DFT results

At the ωB97M-V/SMD//B3LYP-D4 level, the first transition state in the aqueous cleavage of the Nb-O bond of NbO(OH)2-ONbO(OH)2 (a cluster model of Nb2O5) by F⁻ (3 further explicit waters, etchant at 1 mol/L, a path on which the metal first binds the new group; at this point: Nb-F forms) shows a bond order (Wiberg) of the Nb–O linkage to the departing fragment of 0.86, a net atomic charge of the niobium centre from intrinsic atomic orbitals of 1.86 e, a q_IAO(leaving O) of -0.82 e and a WBI(Nb–F, forming) of 0.06.
At the B2GP-PLYP-D3(BJ)//ωB97X-D3(BJ) level, the gas-phase ion-pair formation e⁻ + Si(OH) → Si⁺ + OH⁻ + e⁻ (remark: not checked against measurements) shows a thermochemical threshold at 0 K of 11.28 eV.
According to r2SCAN-D4/SMD//B3LYP-D4, the aqueous cleavage of the Si-Cl bond of Si(OSiH3)3-Cl (a cluster model of SiO2 with leftover Cl) by acid hydrolysis with H3O⁺ (3 further explicit waters, etchant at 1 mol/L, associative path) (remark: this method missed its lab check; probably too high, as the hydronium must stay beside the bond) has a Gibbs free energy barrier at 25 °C (largest rise from the reactants or any preceding minimum) of 79.0 kJ/mol and a log10(k_Eyring/s⁻¹) per bond at 25 °C with 1 mol/L etchant of -1.1.
According to r2SCAN+rVV10, the reaction Si-H* + MoCl5 → Si-Cl* + MoHCl4 (ligand's swap with surface hydrogen) on Si(100)-(2×1), with one H on each dimer atom (1.18 nm² cell) (remark: not checked against measurements) has an activation energy from the adsorbed state of 0.69 eV, an ETS − E(separated reactants) of -0.05 eV, a reverse barrier from the adsorbed products of 0.56 eV and an overall energy barrier including desorption (largest rise from any state to a later one) of 0.69 eV.
According to RPBE + transition-state theory with r2SCAN vibrations, Cu_Al–V_Al defect complex in CuAl₂ (space group #140) (remark: the same calculation in r2SCAN missed its lab check on diffusion in compounds; a lower path may exist) has a base-10 logarithm of the point-defect diffusivity (cm²/s) at 300 °C for migration within the basal plane of -8.5.
At the r2SCAN+rVV10 level, Ge-substituted wurtzite ZnO (cation-site fraction 4.17%) with compensating cation vacancies (cation-site fraction 4.17%) (stress-free, one quasi-random Zn44Ge2O48 cell) (remark: this method missed its lab check) shows an ε∞,⊥ of 4.26 and an ε∞ (E ∥ c) of 4.32.
At the DFT-LDA level, a periodic (111) heterostructure of alternating B1-phase MgO and BeO layers (5 and 1 cation planes in turn, stress-free, space group C2/m, pseudocubic axes a ≤ b ≤ c) (remark: the same calculation in PBEsol on the r2SCAN+rVV10 structure missed its lab check) shows a clamped-ion permittivity ε∞,a of 3.09, a b-axis optical permittivity of 3.09 and an optical permittivity ε∞ along c of 3.09.
According to HSE06-D3(BJ)//r2SCAN+rVV10, MoCl5 adsorbed on a full inhibitor layer of pinacolborane (bound by HBpin + H* → BC6H12O2* + H2; 2.8 per nm²), less one molecule per cell, on amorphous SiO2 with 4.1 OH per nm² (1.45 nm² cell) (remark: not checked against measurements; one patch of a glass that a learned potential made; the slab has a lower form) has a molecular adsorption energy (negative if bound) of -0.89 eV.